pair of neutral Ne and Ru atoms in vacuum, head-on approach along the lowest potential curve found, at the stated c.m. energy | scalar-relativistic r2SCAN (remark: not checked against measurements) | r_min at 1000 eV: 0.4789 Å | r_min at 3000 eV: 0.3133 Å
an isolated pair of neutral Li and Tc atoms, lowest electronic state found, head-on collision, by centre-of-mass energy | scalar-relativistic ωB97M-V (remark: not checked against measurements) | r_min at 1000 eV: 0.3183 Å | r_min at 3000 eV: 0.1842 Å
pair of neutral Mo and Pb atoms in vacuum, head-on approach along the lowest potential curve found, at the stated c.m. energy | scalar-relativistic Hartree-Fock (remark: not checked against measurements; lacks spin-orbit coupling, which matters here) | r_min at 1 eV: 2.427 Å | r_min at 3 eV: 2.188 Å | r_min at 10 eV: 1.888 Å | r_min at 30 eV: 1.602 Å | r_min at 100 eV: 1.277 Å
pair of neutral Cr and Bi atoms in vacuum, head-on approach along the lowest potential curve found, at the stated c.m. energy | scalar-relativistic r2SCAN (remark: not checked against measurements) | r_min at 300 eV: 0.904 Å | r_min at 1000 eV: 0.660 Å | r_min at 3000 eV: 0.4754 Å
an isolated pair of neutral Mg and Ni atoms, lowest electronic state found, head-on collision, by centre-of-mass energy | scalar-relativistic PBE0 (remark: not checked against measurements) | r_min at 1000 eV: 0.4341 Å | r_min at 3000 eV: 0.2874 Å
pair of neutral F and Nb atoms in vacuum, head-on approach along the lowest potential curve found, at the stated c.m. energy | scalar-relativistic CCSD(T) (remark: not checked against measurements) | r_min at 1000 eV: 0.452 Å
pair of neutral He and Mg atoms in vacuum, head-on approach along the lowest potential curve found, at the stated c.m. energy | scalar-relativistic ωB97M-V (remark: not checked against measurements) | r_min at 1 eV: 1.831 Å | r_min at 3 eV: 1.369 Å | r_min at 10 eV: 1.024 Å | r_min at 30 eV: 0.768 Å | r_min at 100 eV: 0.4964 Å | r_min at 300 eV: 0.2866 Å
pair of neutral Fe and Te atoms in vacuum, head-on approach along the lowest potential curve found, at the stated c.m. energy | scalar-relativistic Hartree-Fock (remark: not checked against measurements) | r_min at 1000 eV: 0.620 Å | r_min at 3000 eV: 0.4448 Å
an isolated pair of neutral Co and I atoms, lowest electronic state found, head-on collision, by centre-of-mass energy | scalar-relativistic r2SCAN (remark: not checked against measurements) | r_min at 300 eV: 0.866 Å | r_min at 1000 eV: 0.624 Å | r_min at 3000 eV: 0.4494 Å
an isolated pair of neutral Se and Tl atoms, lowest electronic state found, head-on collision, by centre-of-mass energy | scalar-relativistic PBE0 (remark: not checked against measurements) | r_min at 300 eV: 0.947 Å | r_min at 1000 eV: 0.702 Å | r_min at 3000 eV: 0.514 Å
pair of neutral Xe and Lu atoms in vacuum, head-on approach along the lowest potential curve found, at the stated c.m. energy | scalar-relativistic ωB97M-V (remark: not checked against measurements) | r_min at 1 eV: 2.683 Å | r_min at 3 eV: 2.339 Å | r_min at 10 eV: 1.968 Å | r_min at 30 eV: 1.634 Å | r_min at 100 eV: 1.287 Å | r_min at 300 eV: 1.002 Å
an isolated pair of neutral Kr and Sn atoms, lowest electronic state found, head-on collision, by centre-of-mass energy | scalar-relativistic PBE0 (remark: not checked against measurements) | r_min at 1000 eV: 0.680 Å | r_min at 3000 eV: 0.4783 Å
an isolated pair of neutral Si and Tl atoms, lowest electronic state found, head-on collision, by centre-of-mass energy | scalar-relativistic Hartree-Fock (remark: not checked against measurements; lacks spin-orbit coupling, which matters here) | r_min at 1 eV: 2.059 Å | r_min at 3 eV: 1.914 Å | r_min at 10 eV: 1.652 Å | r_min at 30 eV: 1.369 Å | r_min at 100 eV: 1.074 Å
an isolated pair of neutral Fe atoms, lowest electronic state found, head-on collision, by centre-of-mass energy | scalar-relativistic MP2 (remark: not checked against measurements; far from CCSD(T), as second order isn't enough) | r_min at 1 eV: 1.267 Å | r_min at 3 eV: 1.246 Å | r_min at 10 eV: 1.186 Å | r_min at 30 eV: 1.074 Å
pair of neutral Sb atoms in vacuum, head-on approach along the lowest potential curve found, at the stated c.m. energy | scalar-relativistic MP2 (remark: not checked against measurements) | r_min at 1 eV: 2.011 Å | r_min at 3 eV: 1.930 Å | r_min at 10 eV: 1.764 Å | r_min at 30 eV: 1.537 Å | r_min at 100 eV: 1.251 Å | r_min at 300 eV: 1.002 Å
an isolated pair of neutral Te and Ir atoms, lowest electronic state found, head-on collision, by centre-of-mass energy | scalar-relativistic r2SCAN (remark: not checked against measurements) | r_min at 300 eV: 1.014 Å | r_min at 1000 eV: 0.760 Å | r_min at 3000 eV: 0.560 Å
pair of neutral Xe and Pb atoms in vacuum, head-on approach along the lowest potential curve found, at the stated c.m. energy | scalar-relativistic r2SCAN (remark: not checked against measurements; lacks spin-orbit coupling, which matters here) | r_min at 1 eV: 2.587 Å | r_min at 3 eV: 2.330 Å | r_min at 10 eV: 2.000 Å | r_min at 30 eV: 1.680 Å | r_min at 100 eV: 1.339 Å
pair of neutral Cr and La atoms in vacuum, head-on approach along the lowest potential curve found, at the stated c.m. energy | scalar-relativistic CCSD(T) (remark: not checked against measurements) | r_min at 1 eV: 1.846 Å | r_min at 30 eV: 1.339 Å | r_min at 100 eV: 1.082 Å | r_min at 300 eV: 0.855 Å | r_min at 1000 eV: 0.616 Å | r_min at 3000 eV: 0.4424 Å
pair of neutral C and K atoms in vacuum, head-on approach along the lowest potential curve found, at the stated c.m. energy | scalar-relativistic LDA (remark: not checked against measurements) | r_min at 1 eV: 1.610 Å | r_min at 3 eV: 1.433 Å | r_min at 10 eV: 1.179 Å | r_min at 30 eV: 0.960 Å | r_min at 100 eV: 0.735 Å | r_min at 300 eV: 0.515 Å
pair of neutral C and Rb atoms in vacuum, head-on approach along the lowest potential curve found, at the stated c.m. energy | scalar-relativistic CCSD(T) (remark: not checked against measurements) | r_min at 1000 eV: 0.390 Å | r_min at 3000 eV: 0.2417 Å
pair of neutral Kr and W atoms in vacuum, head-on approach along the lowest potential curve found, at the stated c.m. energy | scalar-relativistic Hartree-Fock (remark: not checked against measurements) | r_min at 300 eV: 0.937 Å | r_min at 1000 eV: 0.686 Å | r_min at 3000 eV: 0.507 Å
an isolated pair of neutral Ta and Tl atoms, lowest electronic state found, head-on collision, by centre-of-mass energy | scalar-relativistic MP2 (remark: not checked against measurements) | r_min at 300 eV: 1.021 Å
pair of neutral Mn and Ni atoms in vacuum, head-on approach along the lowest potential curve found, at the stated c.m. energy | scalar-relativistic r2SCAN (remark: not checked against measurements) | r_min at 1 eV: 1.618 Å | r_min at 3 eV: 1.523 Å | r_min at 10 eV: 1.351 Å | r_min at 30 eV: 1.150 Å | r_min at 100 eV: 0.918 Å | r_min at 300 eV: 0.711 Å
pair of neutral Ge and Os atoms in vacuum, head-on approach along the lowest potential curve found, at the stated c.m. energy | scalar-relativistic r2SCAN (remark: not checked against measurements; lacks spin-orbit coupling, which matters here) | r_min at 1 eV: 1.746 Å | r_min at 3 eV: 1.690 Å | r_min at 10 eV: 1.563 Å | r_min at 30 eV: 1.378 Å | r_min at 100 eV: 1.126 Å